AgBa2Sb (Fm-3m) by r²SCAN+rVV10 (remark: without LO-TO splitting) → top optical phonon 97 cm⁻¹
F8Fe5O4 (Cmmm) by r²SCAN+U (remark: without LO-TO splitting) → top optical phonon 723 cm⁻¹
STa6 (P-1) by DFT-r2SCAN (remark: without LO-TO splitting) → top optical phonon 394 cm⁻¹
Cd2SSe (P3m1) by r²SCAN+rVV10 (remark: without LO-TO splitting) → top optical phonon 266 cm⁻¹
C14 Laves phase KAu2 (P63/mmc) by DFT-r2SCAN (remark: without LO-TO splitting) → top optical phonon 158 cm⁻¹
Sr2InO3F (P4/nmm) by DFT-r2SCAN (remark: has imaginary modes; without LO-TO splitting) → top optical phonon 656 cm⁻¹
F10NbSb (P-1) by r²SCAN+rVV10 (remark: without LO-TO splitting) → top optical phonon 770 cm⁻¹
sillenite-type Bi12GeO20 by DFT-r2SCAN (remark: without LO-TO splitting) → top optical phonon 709 cm⁻¹
double perovskite IrLa2MgO6 by DFT-r2SCAN (remark: without LO-TO splitting) → top optical phonon 699 cm⁻¹
La5Nb2O12 (C2/m) by DFT-r2SCAN (remark: without LO-TO splitting) → top optical phonon 711 cm⁻¹
KNa2Sb (Fm-3m) by r²SCAN+rVV10 (remark: without LO-TO splitting) → top optical phonon 153 cm⁻¹
Al3CuPr (I4mm) by DFT-r2SCAN (remark: without LO-TO splitting) → top optical phonon 339 cm⁻¹